Calculated properties

## D022 TaAl$_{3}$ in I4/mmm, +1% uniaxial strain parallel to [001]
DFT (PBE) results
lattice constant a: 3.855 Å
lattice constant c: 8.659 Å
density: 6.758 g/cm³
mean distance to the nearest neighbour: 2.726 Å
shortest distance from Al to its first shell of neighbours: 2.726 Å
longest distance from Al to its first shell of neighbours: 2.899 Å
experiment: unstrained TaAl3 (D0_22, I4/mmm): a = 5.433 Å (enlarged cell, a is sqrt2 times conventional); unstrained TaAl3 (I4/mmm): density 6.9 g/cm³

## tetragonal InBa$_{2}$NbO$_{6}$ in P4/mmm
SevenNet-0 (machine-learned potential) results
bulk modulus: 128 GPa